1. monoclinic HfO2 (space group P2_1/c), complex of a Zr dopant on a Hf site and an O vacancy, O site, CN = 4 (Hf), d_avg = 2.20 Å, M = 0 μB (q = 0), 1 μB (q = -1): HISS (remark: this method missed its lab check) transition level above valence band (0/-1) 5.87 eV, transition level below conduction band (0/-1) 0.71 eV